First-principles data

DFT (PBEsol) gives rutile-type NiF$_2$ (ε$_{biax}$ = -1.6% in the (001) plane) a hole mass (harmonic mean over directions) of 5.590 m_e, a largest spin moment on one atom of 1.556 μB, an energy relative to the unstrained cell of 3.081 meV/atom and a mean in-plane stress, positive in tension of -2.879 GPa. When unstrained NiF2 (tetragonal, P42/mnm) is measured, the ordered moment is 2 μB (for Ni, 23 K). DFT (PBEsol) gives HfSnSi2O8 (space group I-4m2) a hole mass (harmonic mean over directions) of 2.233 m_e. DFT (r2SCAN) gives Mg4ZnO5 (space group I4/m) (remark: doubtful) a hole mass (harmonic mean over directions) of 2.280 m_e. DFT (PBEsol) predicts that Na$_2$HgI$_4$ (space group I$\bar{4}$, no. 82) (ε$_{biax}$ = -1% in the (001) plane) has a hole mass (harmonic mean over directions) of 0.862 m_e, an energy relative to the unstrained cell of 0.181 meV/atom and a mean in-plane stress, positive in tension of -0.074 GPa. DFT (LDA) predicts that Cs$_2$Pt$_3$S$_2$Se$_2$ (space group Fmm2, no. 42) (-3% strain applied along the [100] axis) (remark: doubtful) has a hole mass (harmonic mean over directions) of 1.080 m_e. DFT (LDA) predicts that Ga$_3$Sc$_2$AlPN$_5$ (space group P3, no. 143) (ε$_{biax}$ = +3% in the (11$\bar{2}$0) plane) has a hole mass (harmonic mean over directions) of 0.450 m_e. PBE+D3(BJ) predicts that Al$_4$P$_3$As (space group R3m, no. 160) (shear strain of +3% between the [0001] and [11$\bar{2}$0] directions) has a hole mass (harmonic mean over directions) of 0.346 m_e, an energy relative to the unstrained cell of 2.407 meV/atom and a shear stress of 1.230 GPa. WC gives LaTaO$_4$ (space group Cmmm, no. 65) a hole mass (harmonic mean over directions) of 1.261 m_e. DFT (LDA) predicts that MgGaAlSe$_4$ (space group I$\bar{4}$, no. 82) (remark: doubtful) has a hole mass (harmonic mean over directions) of 0.393 m_e. r²SCAN+D3(BJ) gives AlB$_5$N$_6$ (space group P$\bar{6}$2m, no. 189) (+3% strain applied along the [1$\bar{1}$00] axis) (remark: doubtful) a hole mass (harmonic mean over directions) of 1.165 m_e. DFT (LDA) predicts that ScIn$_2$YN$_4$ (space group C2/m, no. 12) (remark: doubtful) has a hole mass (harmonic mean over directions) of 0.407 m_e. DFT (PBEsol) gives rock-salt NaH a hole mass (harmonic mean over directions) of 1.393 m_e. GLLB-SC predicts that tetragonal BaTiO$_3$ (remark: doubtful) has a hole mass (harmonic mean over directions) of 1.574 m_e. DFT (PBEsol) predicts that NbW2ReS8 (space group Pmm2) has a hole mass (harmonic mean over directions) of 0.722 m_e. DFT (LDA) predicts that Sn$_4$S$_2$SeTe (space group Pm, no. 6) has a hole mass (harmonic mean over directions) of 0.734 m_e. DFT (PBE) gives MnSiCO (space group Cm, no. 8) ((001) in-plane biaxial strain of +1.5%, no out-of-plane cell relaxation) a hole mass (harmonic mean over directions) of 1.224 m_e, a largest spin moment on one atom of 4.106 μB, an energy relative to the unstrained cell of 5.504 meV/atom and a mean in-plane stress, positive in tension of 5.271 GPa. DFT (r2SCAN) gives GaAl$_5$N$_6$ (space group Pm, no. 6) (remark: doubtful) a hole mass (harmonic mean over directions) of 0.660 m_e. GLLB-SC gives HfZrO$_4$ (space group P$\bar{4}$m2, no. 115) (shear strain of +1.12% between the [110] and [001] directions) (remark: doubtful) a hole mass (harmonic mean over directions) of 1.722 m_e. DFT (LDA) predicts that HfTiO$_4$ (space group Pmmm, no. 47) has a hole mass (harmonic mean over directions) of 2.099 m_e. DFT (r2SCAN) gives ScPb2TaO6 (space group Pmm2) (+2% uniaxial strain along [001], other dimensions held) (remark: doubtful) a hole mass (harmonic mean over directions) of 0.649 m_e. DFT (PBEsol) gives a nanosheet of GaTe (in the GaSe lattice) (remark: doubtful) a hole mass (harmonic mean over directions) of 0.169 m_e. LDA+SOC predicts that Ga3P2As (space group P3m1) (-1.6% biaxial strain in the (0001) plane) has a hole mass (harmonic mean over directions) of 0.163 m_e. optB88-vdW gives a nanosheet of PbSnO$_2$ (+2% in-plane uniaxial strain perpendicular to the shortest lattice vector) a hole mass (harmonic mean over directions) of 4.243 m_e. GLLB-SC predicts that a nanosheet of W$_3$S$_4$Se$_2$ (+2.4% in-plane biaxial strain) has a hole mass (harmonic mean over directions) of 1.452 m_e.